Simulation summary

Compound  Symmetry  Theory  Result
Nb3SiB  Cmcm  r2SCAN meta-GGA  n(Nb 4d) per atom summed over filled states 4.2; EF-referenced center of mass of the occupied Nb 4d partial DOS -2.55 eV; n(Si 3p) per atom summed over filled states 2.8; EF-referenced center of mass of the occupied Si 3p partial DOS -3.37 eV; n(B 2p) per atom summed over filled states 2.4; EF-referenced center of mass of the occupied B 2p partial DOS -3.03 eV
Au2BaAsSe4  I222  r²SCAN+rVV10  n(As 4p) per atom summed over filled states 2.8; n(Se 4p) per atom summed over filled states 4.6; EF-referenced center of mass of the occupied Se 4p partial DOS -3.38 eV
Na2NpTaN4 (sodium neptunium tantalum nitride)  P2/m  r2SCAN meta-GGA  n(Np 6d) per atom summed over filled states 1.7; occupied Np 6d band centre relative to the VBM -4.12 eV; n(Np 5f) per atom summed over filled states 3.8; occupied Np 5f band centre relative to the VBM -1.50 eV; n(Ta 5d) per atom summed over filled states 2.6; occupied Ta 5d band centre relative to the VBM -4.23 eV
Ba5AlIr2O11  Pnma  r2SCAN meta-GGA  n(O 2p) per atom summed over filled states 5.1; occupied O 2p band centre relative to the VBM -3.34 eV
Mg2CrTi3S8 (magnesium chromium titanium sulfide)  R-3m  r2SCAN meta-GGA  n(Cr 3d) per atom summed over filled states 4.6; EF-referenced center of mass of the occupied Cr 3d partial DOS -2.94 eV; n(Ti 3d) per atom summed over filled states 2.6; EF-referenced center of mass of the occupied Ti 3d partial DOS -2.83 eV; n(S 3p) per atom summed over filled states 4.9; EF-referenced center of mass of the occupied S 3p partial DOS -3.85 eV
Ni7SnP2  I4/mmm  r2SCAN meta-GGA  n(P 3p) per atom summed over filled states 3.9; EF-referenced center of mass of the occupied P 3p partial DOS -5.81 eV
AgMgIrF6 (silver magnesium iridium fluoride)  P-31c  r2SCAN meta-GGA  n(Ag 4d) per atom summed over filled states 10; occupied Ag 4d band centre relative to the VBM -1.35 eV; n(Ir 5d) per atom summed over filled states 7.0; occupied Ir 5d band centre relative to the VBM -1.87 eV; n(F 2p) per atom summed over filled states 5.7; occupied F 2p band centre relative to the VBM -5.33 eV
K3HF2  Immm  r2SCAN meta-GGA  n(K 3p) per atom summed over filled states 6.0; occupied K 3p band centre relative to the VBM -12.69 eV; n(H 1s) per atom summed over filled states 1.6; occupied H 1s band centre relative to the VBM -0.40 eV; n(F 2p) per atom summed over filled states 5.8; occupied F 2p band centre relative to the VBM -3.20 eV
hexagonal Li3Sb  P63/mmc  r2SCAN meta-GGA  n(Sb 5s) per atom summed over filled states 1.6; occupied Sb 5s band centre relative to the VBM -8.61 eV; n(Sb 5p) per atom summed over filled states 4.9; occupied Sb 5p band centre relative to the VBM -1.68 eV
Sr2ScIrO6 (strontium scandium iridium oxide)  C2/m  r2SCAN meta-GGA  n(Sc 3d) per atom summed over filled states 1.3; EF-referenced center of mass of the occupied Sc 3d partial DOS -4.15 eV; n(Ir 5d) per atom summed over filled states 6.3; EF-referenced center of mass of the occupied Ir 5d partial DOS -4.80 eV; n(O 2p) per atom summed over filled states 5.1; EF-referenced center of mass of the occupied O 2p partial DOS -3.74 eV
C26H32N2O2  P1  r²SCAN+rVV10  n(N 2p) per atom summed over filled states 3.6; occupied N 2p band centre relative to the VBM -3.80 eV
La2NiRh2  Cmce  r2SCAN meta-GGA  n(La 5d) per atom summed over filled states 2.2; EF-referenced center of mass of the occupied La 5d partial DOS -2.50 eV; n(La 4f) per atom summed over filled states 0.2; EF-referenced center of mass of the occupied La 4f partial DOS -2.00 eV; n(Ni 3d) per atom summed over filled states 8.8; EF-referenced center of mass of the occupied Ni 3d partial DOS -1.41 eV
Mg2Rh4AlGe (magnesium rhodium aluminum germanide)  P4/mmm  r2SCAN meta-GGA  n(Rh 4d) per atom summed over filled states 8.6; EF-referenced center of mass of the occupied Rh 4d partial DOS -2.70 eV; n(Al 3p) per atom summed over filled states 2.3; EF-referenced center of mass of the occupied Al 3p partial DOS -3.72 eV; n(Ge 4s) per atom summed over filled states 1.4; EF-referenced center of mass of the occupied Ge 4s partial DOS -9.85 eV
intermetallic La4MgPd15  P4/mmm  r2SCAN meta-GGA  n(La 5d) per atom summed over filled states 2.2; EF-referenced center of mass of the occupied La 5d partial DOS -2.95 eV; n(La 4f) per atom summed over filled states 0.3; EF-referenced center of mass of the occupied La 4f partial DOS -2.39 eV; n(Pd 4d) per atom summed over filled states 9.3; EF-referenced center of mass of the occupied Pd 4d partial DOS -2.57 eV
Na3N  P6/mmm  r2SCAN meta-GGA  n(N 2p) per atom summed over filled states 4.6; EF-referenced center of mass of the occupied N 2p partial DOS -0.55 eV
SnVO4  Cmmm  r²SCAN+U  n(Sn 5s) per atom summed over filled states 0.6; occupied Sn 5s band centre relative to the VBM -7.53 eV; n(Sn 5p) per atom summed over filled states 0.8; occupied Sn 5p band centre relative to the VBM -5.07 eV; n(V 3d) per atom summed over filled states 2.9; occupied V 3d band centre relative to the VBM -3.16 eV
CaGaP (calcium gallium phosphide)  Pnma  r2SCAN meta-GGA  n(Ga 4s) per atom summed over filled states 1.1; EF-referenced center of mass of the occupied Ga 4s partial DOS -7.80 eV; n(Ga 4p) per atom summed over filled states 2.3; n(P 3p) per atom summed over filled states 4.4; EF-referenced center of mass of the occupied P 3p partial DOS -3.34 eV
HgAlCl4 (mercury aluminum chloride)  P-1  r²SCAN+rVV10  n(Hg 5d) per atom summed over filled states 10; occupied Hg 5d band centre relative to the VBM -5.04 eV; n(Al 3p) per atom summed over filled states 1.5; n(Cl 3p) per atom summed over filled states 5.5; occupied Cl 3p band centre relative to the VBM -2.01 eV
intermetallic Pd3Pt3Sn2  Pmmm  r2SCAN meta-GGA  n(Pd 4d) per atom summed over filled states 9.3; EF-referenced center of mass of the occupied Pd 4d partial DOS -2.95 eV; n(Pt 5d) per atom summed over filled states 9.1; EF-referenced center of mass of the occupied Pt 5d partial DOS -3.18 eV; n(Sn 5s) per atom summed over filled states 1.4; EF-referenced center of mass of the occupied Sn 5s partial DOS -7.82 eV
TlPmSe2O8  C2/m  r2SCAN meta-GGA  n(Tl 6s) per atom summed over filled states 2.0; occupied Tl 6s band centre relative to the VBM -1.73 eV; n(Tl 6p) per atom summed over filled states 0.4; occupied Tl 6p band centre relative to the VBM -2.43 eV; n(Pm 5d) per atom summed over filled states 1.1; occupied Pm 5d band centre relative to the VBM -3.33 eV
WAgSbO6  P-31c  r2SCAN meta-GGA  n(Ag 4d) per atom summed over filled states 9.9; occupied Ag 4d band centre relative to the VBM -1.19 eV; n(W 5d) per atom summed over filled states 3.0; occupied W 5d band centre relative to the VBM -5.56 eV; n(Sb 5s) per atom summed over filled states 0.7; occupied Sb 5s band centre relative to the VBM -9.09 eV
Ba2Mn2F11 (barium manganese fluoride)  P32  r²SCAN+U  n(Ba 5p) per atom summed over filled states 6.0; occupied Ba 5p band centre relative to the VBM -10.09 eV; n(Mn 3d) per atom summed over filled states 4.7; occupied Mn 3d band centre relative to the VBM -4.34 eV; n(F 2p) per atom summed over filled states 5.7; occupied F 2p band centre relative to the VBM -3.46 eV
AgCdO2  C2/m  r2SCAN meta-GGA  n(Ag 4d) per atom summed over filled states 9.4; occupied Ag 4d band centre relative to the VBM -3.88 eV; n(Cd 4d) per atom summed over filled states 9.9; occupied Cd 4d band centre relative to the VBM -7.88 eV; n(O 2p) per atom summed over filled states 5.1; occupied O 2p band centre relative to the VBM -3.54 eV
ZrIBr2  Ama2  r²SCAN+rVV10  n(Zr 4d) per atom summed over filled states 2.8; n(I 5p) per atom summed over filled states 5.2; occupied I 5p band centre relative to the VBM -3.99 eV; n(Br 4p) per atom summed over filled states 5.3; occupied Br 4p band centre relative to the VBM -4.82 eV
intermetallic TaFe4Sn  F-43m  r2SCAN meta-GGA  n(Sn 5p) per atom summed over filled states 3.2; EF-referenced center of mass of the occupied Sn 5p partial DOS -4.09 eV
intermetallic BaSrAg  C2/m  r2SCAN meta-GGA  n(Ba 5p) per atom summed over filled states 6.0; EF-referenced center of mass of the occupied Ba 5p partial DOS -14.45 eV; n(Ag 4d) per atom summed over filled states 9.9; EF-referenced center of mass of the occupied Ag 4d partial DOS -4.85 eV
SrCaGa2Si2 (strontium calcium gallium silicide)  P63/mmc  r2SCAN meta-GGA  n(Ga 4s) per atom summed over filled states 1.1; EF-referenced center of mass of the occupied Ga 4s partial DOS -7.75 eV; n(Ga 4p) per atom summed over filled states 2.7; EF-referenced center of mass of the occupied Ga 4p partial DOS -3.44 eV; n(Si 3p) per atom summed over filled states 3.3; EF-referenced center of mass of the occupied Si 3p partial DOS -3.29 eV
Zn4NiSe5 (zinc nickel selenide)  P1  r2SCAN meta-GGA  n(Zn 3d) per atom summed over filled states 10; occupied Zn 3d band centre relative to the VBM -6.89 eV; n(Ni 3d) per atom summed over filled states 8.5; occupied Ni 3d band centre relative to the VBM -2.81 eV; n(Se 4p) per atom summed over filled states 5.1; occupied Se 4p band centre relative to the VBM -3.03 eV
C12H12Cl3N2Sb  P-1  r²SCAN+rVV10  n(Sb 5s) per atom summed over filled states 1.9; occupied Sb 5s band centre relative to the VBM -7.01 eV; n(Sb 5p) per atom summed over filled states 1.7; occupied Sb 5p band centre relative to the VBM -3.68 eV; n(Cl 3p) per atom summed over filled states 5.5; occupied Cl 3p band centre relative to the VBM -2.10 eV
YbAl2Cl8 (ytterbium aluminum chloride)  I41/acd  r²SCAN+rVV10  n(Cl 3p) per atom summed over filled states 5.4; occupied Cl 3p band centre relative to the VBM -6.02 eV
Sr2Pd21As6 (strontium palladium arsenide)  Fm-3m  r2SCAN meta-GGA  n(Pd 4d) per atom summed over filled states 9.3; EF-referenced center of mass of the occupied Pd 4d partial DOS -2.87 eV; n(As 4s) per atom summed over filled states 1.5; EF-referenced center of mass of the occupied As 4s partial DOS -12.73 eV; n(As 4p) per atom summed over filled states 3.5; EF-referenced center of mass of the occupied As 4p partial DOS -5.13 eV
PtGaSi (platinum gallium silicide)  P4/nmm  r2SCAN meta-GGA  n(Pt 5d) per atom summed over filled states 8.9; EF-referenced center of mass of the occupied Pt 5d partial DOS -4.76 eV; n(Ga 4s) per atom summed over filled states 1.1; EF-referenced center of mass of the occupied Ga 4s partial DOS -6.76 eV; n(Ga 4p) per atom summed over filled states 2.1; EF-referenced center of mass of the occupied Ga 4p partial DOS -3.97 eV